Computed values

formula, space group, functional, formation enthalpy [eV atom⁻¹], observed
monoclinic Cd2B2O5, Pc, r2SCANh, -2.1, -
monoclinic Hf2GeO6, C2/c, DFT-PBE, -2.8, -
triclinic CsScSn2Te6, P1, HSEsol, -0.6, -
rhombohedral BiSc(BO3)2, R32, DFT-HSE06, -2.5, -
PtCOCl2, I-4m2, r2SCAN+D4, -0.7, -
cubic Li6MgMoO6F2, Fm-3m, DFT-r2SCAN, -2.6, -
monoclinic AuI2Cl, Cm, r2SCAN+rVV10, -0.1, -
monoclinic KAgAu2Se2, P2/c, DFT-HSE06, -0.5, -
orthorhombic Rb2KTaSe4, Cmc21, DFT-r2SCAN, -1.3, -
orthorhombic Lu3BO6, Cmc21, DFT-r2SCAN, -3.5, -
TlF3, Pm-3m, DFT-r2SCAN, -1.9, TlF3 (Pnma): formation enthalpy -573.2 kJ/mol (298 K)
La4As3, R-3m, DFT-PBE, -1.3, -
Cd4GaSbTe4, R3m, r2SCAN+D3, -0.4, -
orthorhombic NaLiPdO2, Imm2, r2SCAN+rVV10, -1.3, -
orthorhombic Y2NbSiN5, Ima2, DFT-r2SCAN, -1.5, -
CaBiO2I, P21/m, r2SCAN+rVV10, -2.0, -
tetragonal Na4CrSeCl3, P4/nmm, DFT-r2SCAN, -1.6, -
defect chalcopyrite MgGa2Se4, -, HSEsol, -0.9, -
rhombohedral Cs3Bi2Cl9, R-3m, r2SCAN+rVV10, -1.8, -
tetragonal Na2HgSnS4, I-42m, DFT-r2SCAN, -0.8, -
orthorhombic CaTm2O4, Pnma, DFT-HSE06, -3.5, -
orthorhombic Na2BaWO5, Ama2, DFT-r2SCAN, -2.5, -
hexagonal EuAgP, P63/mmc, DFT-r2SCAN, -0.9, -
rhombohedral TmPt3Ag2, R3m, DFT-r2SCAN, -0.6, -
orthorhombic NbNCl, Pmmn, HSE06+D3, -1.2, -
monoclinic Ga5As3Te3, Cm, DFT-PBE, -0.3, -
monoclinic Cs3Mn2F9, Cm, r2SCAN+U+rVV10, -3.0, -
tetragonal MnFeN2, I-42d, DFT-r2SCAN, -0.3, -
tetragonal Ti6Pd2Cd, I4/mmm, DFT-r2SCAN, -0.3, -
rhombohedral Ca3MgRh6B2, R-3m, DFT-r2SCAN, -0.5, -
cubic K2RuNbO6, Fm-3m, DFT-r2SCAN, -2.1, -
trigonal HgTa2O6, P-31m, DFT-r2SCAN, -2.5, -